Calculated properties

compound & case & method & result \\
\hline
gaseous InMe(OtBu) & name: (tert-butoxo)(methyl)indium & ωB97X-D3(BJ) & In-C distance (center to ligand) 2.184 Å; In-O distance 2.009 Å; C-In-O angle 109 degrees \\
gaseous InMe2(NiPr2) & - & PBE0-D3(BJ) & In-C distance (centre to ligand) 2.152 Å; In-N distance (centre to ligand) 2.040 Å; intrinsic atomic orbital charge on the central In 0.94 e; Bader charge on the central In 1.32 e \\